Calculated properties

Ba2Bi (space group I4/mmm) by r2SCAN+rVV10 => crystal density 6.02 g/cc, energy relative to competing phases 21 meV atom⁻¹, E_coh 3.33 eV per atom, N(EF) 0.41 per eV per atom
Tb2Ir2Hg (space group C2/c) by r2SCAN => crystal density 13.99 g/cc, energy relative to competing phases 33 meV atom⁻¹, N(EF) 0.28 per eV per atom
cubic AlN (space group Fm-3m, #225), substitutional zinc impurity at the aluminum site by r2SCAN, against HSE06's band edges => acceptor energy level EA measured from the top of the valence band 0.57 eV, depth of the deepest CTL from the closest band edge 0.57 eV
Ag8BiMg16Ga7Te32 (space group I-42m), (110) surface by r2SCAN => surface energy per unit area 0.3 J/m^2
monoclinic Sr2MgAg2 (space group C2/c, #15) by revTPSS => crystal density 4.78 g/cc, N(EF) 0.59 per eV per atom
tetragonal LiLuF4(112) (space group I4_1/a, #88) by r2SCAN => IP 8.7 eV
Sc2NiSi (space group Fm-3m) by r2SCAN+rVV10 => calculated band gap 0.0 eV
chalcopyrite CuAlSe2 (space group I-42d, #122) by r2SCAN+rVV10 => magnetization M 0.0 μB/atom
Cs2CdFe(CN)6 (space group Fm-3m) by r2SCAN => magnetization M 0.0 μB/atom
rhombohedral GaGe2Sb (space group R3m, #160) by r2SCAN+rVV10 => magnetization M 0.0 μB/atom
orthorhombic NaRhBi (space group Pnma, #62) by r2SCAN => calculated band gap 0.0 eV
scheelite-type SrCrO4 by r2SCAN+U => crystal density 4.08 g/cc, energy relative to competing phases 13 meV atom⁻¹; vs observed: SrCrO4 (monoclinic, P21/c): density = 3.895 g/cm³ (288 K)
Zr5Ga3C (space group P63/mcm), (21-30) surface by r2SCAN => surface energy per unit area 1.9 J/m^2
Ca3Al2As4 (space group C2/c), (10-1) surface by r2SCAN => surface energy per unit area 0.6 J/m^2
rhombohedral PbNi(BO3)2(10-17) (space group R-3, #148) by r2SCAN => surface energy per unit area 1.0 J/m^2
triclinic Ba5Ir4VO18 (space group P1, #1) by HSE06 => calculated band gap 1.3 eV
orthorhombic BiGaSe3 (space group Ama2, #40) by rev-vdW-DF2 => crystal density 5.85 g/cc, energy relative to competing phases 39 meV atom⁻¹
monoclinic Ca7Ag16CuTe16 (space group Cm, #8) by HSEsol => enthalpy of formation -0.7 eV per atom
orthorhombic Sr24Ca7PtO32 (space group Amm2, #38) by PBE0 => average volume per atom 16 A^3/atom
triclinic Ti12Sn3O29(CO3) (space group P1, #1), no spin by r2SCANh => crystal density 4.78 g/cc
monoclinic Sc5S2 (space group C2/c, #15) by r2SCAN+rVV10 => enthalpy of formation -1.1 eV per atom
rhombohedral CaMg2Ni9(02-21) (space group R-3m, #166) by the study of a molecule's splitting in DFT (r2SCAN, on a path from the gas that only a learned potential relaxed) (remark: on (02−21)) => energy barrier for dissociating gaseous H2 on the surface (r²SCAN) 0 eV
orthorhombic SrSn2O3(010) (space group Pcca, #54) by the study of adsorption in HSE06 (starting from r2SCAN+rVV10's structures) => Ead of H using HSE06 0.93 eV
monoclinic Te3Se(111) (space group C2/m, #12) by r2SCAN+rVV10 => work function 4.6 eV
Ag2CdSiSe3S (space group Cm), Co on Si's site by the study of a defect (r2SCAN+rVV10, against HSE06's band edges) => formation energy of the defect with the Fermi level at mid-gap, under growth conditions that favour it 1.08 eV
orthorhombic GeSeS (space group I2_12_12_1, #24) by HSE06 => calculated band gap 2.9 eV
orthorhombic BiAlO3 (space group Pcca, #54) by r2SCAN => crystal density 7.07 g/cc, E_coh 5.15 eV per atom; vs observed: BiAlO3 (perovskite, R3c): density = 8.201 g/cm³ (from unit-cell volume)
cubic PaTiTc2 (space group Fm-3m, #225) by r2SCAN => average volume per atom 17 A^3/atom
NaTeF5 (space group Pnma) by r2SCAN => magnetization M 0.0 μB/atom
NiRu3As6P2 (space group P2/m) by r2SCAN => magnetization M 0.0 μB/atom
triclinic Mo2AlGe3 (space group P1, #1) by r2SCAN => shear modulus G 130 GPa, elastic modulus 313 GPa
orthorhombic Ca2Zn5Si(131) (space group Cmcm, #63) by r2SCAN => surface energy per unit area 1.0 J/m^2